Calculated properties

* Sc5PSe4 in I4/m, #87: GGA-PBEsol formation energy -1.69 eV per atom
* NbMn2Te6 in C2/m: LDA (remark: doubtful: it includes the strain energy of another functional's geometry) formation energy -0.17 eV per atom
* Ag2BaGe3 in P6/mmm, #191: r²SCAN formation energy -0.14 eV per atom
* monoclinic TaLaO4: HSE (remark: doubtful: it includes the strain energy of another functional's geometry) formation energy -3.41 eV per atom
* Nb3TiY2Ge4 in C222, #21: r²SCAN formation energy -0.72 eV per atom
* Mg2CaS3 in C2/m, #12: r²SCAN formation energy -1.93 eV per atom
* VWS4 in Cmm2, #35: optB88-vdW formation energy -1.10 eV per atom
* AgPdCaSi2 in I-4m2, #119: GGA-PBEsol formation energy -0.57 eV per atom
* CaWS4 in I41/a: LDA (remark: doubtful: it includes the strain energy of another functional's geometry) formation energy -0.98 eV per atom
* Sn3Cd4Se2Te5 in R3m, #160: GGA-PBEsol formation energy -0.32 eV per atom
* CuAu5 in P-62m, #189: GGA-PBEsol formation energy 0.01 eV per atom
* WSnS2Se2 in P-3m1: HSE (remark: doubtful: it includes the strain energy of another functional's geometry) formation energy -0.26 eV per atom
* AlSc3Te6 in R-3, #148: BLYP (remark: doubtful: it includes the strain energy of another functional's geometry) formation energy -1.02 eV per atom
* Cd3HgS3Te in P3m1, #156: GGA-PBEsol formation energy -0.41 eV per atom
* Cd4SSe2Te in I-42m, #121: AM05 formation energy -0.49 eV per atom
* TiPt2S2Se4 in P3m1: HSE06+D3(BJ) (remark: doubtful: it includes the strain energy of another functional's geometry) formation energy -0.75 eV per atom
* AlIn4As4Sb in Imm2, #44: GGA-PBEsol formation energy -0.19 eV per atom
* HfAgBaNaS4 in I-4, #82: GGA-PBEsol formation energy -1.34 eV per atom
* VS2 in Fmm2, #42: RPA@PBEsol (remark: doubtful: it includes the strain energy of another functional's geometry) formation energy -1.01 eV per atom
* Ti3Hf3Ge2Si in P-62m, #189: BEEF-vdW formation energy -0.70 eV per atom
* ZrS2O8 in C2/m, #12: rev-vdW-DF2 formation energy -1.91 eV per atom [expt.: ZrS2O8 (Pnma): formation enthalpy = -2243.5 kJ/mol (298.15 K)]
* CaPdAgSn2 in I-4m2: LAK formation energy -0.30 eV per atom
* CaMg in Pm-3m, #221: MACE-MPA-0 (machine-learned potential) formation energy -0.08 eV per atom
* HgTlBr3 in Pm-3m, #221: PET-OMAD-S (machine-learned potential) formation energy -0.62 eV per atom